Computed values

At the MACE-MPA-0 (machine-learned potential) level, monoclinic Ba$_{4}$SrAu$_{2}$S$_{2}$O$_{6}$ (space group C2/m, monoclinic) shows a frequency of the highest optical mode at Γ in the computed cell of 509.9 cm^-1.
At the r2SCAN meta-GGA level, NaTlSe3 (space group Cm) (remark: doubtful: it relaxed to a cell whose proportions differ from the given one's by over 8%) shows a frequency of the highest optical mode at Γ in the computed cell of 247.6 cm^-1.